Calculated properties

1. ZnSnBi2 [Pmmn, No. 59]: MACE-MPA-0 (machine-learned potential) average volume per atom 28 A^3/atom
2. W2S3Se [R3m], -2.4% biaxial strain in the (0001) plane: rVV10 average volume per atom 19 A^3/atom